When the reaction RhCp(CO)2* → Rh(CO)2* + (Cp)* on Rh(211) precovered with 1.7 (Cp) per nm² (1.78 nm² surface supercell) is calculated with optB88-vdW//rev-vdW-DF2 (remark: the same calculation in rev-vdW-DF2 missed its lab check on clean surfaces' barriers; the layer rearranges into a higher form than its reference, and a lower one may exist; the search may have missed a lower arrangement of the layer), the apparent activation energy relative to the gas-phase reactant is -3.57 eV.
When the formation of CH$_{3}$* and OH* from CH$_{3}$OH* on molybdenum (321) precovered with CH$_{2}$CHCH$_{2}$ at an areal density of 2.7 × 10¹⁴ cm⁻² (1.11 nm² surface supercell) is calculated with rev-vdW-DF2 (remark: this method missed its lab check on clean surfaces' barriers; a structure isn't fully relaxed; any barrier to entering the layer is left out), the apparent activation energy relative to the gas-phase reactant is 0.05 eV.